Simulation summary

compound  case  method  remark  σ of the vertical level E − E_V over sites, q = +3 → +4 [eV]  σ of the vertical level E − E_V over sites, q = +2 → +3 [eV]
a-Hf₃₃.₃₃O₆₆.₆₇  platinum in an interstitial position  hybrid DFT (HSE06)  this method missed its lab check; a learned potential made the glass; often inside a band  0.26  0.16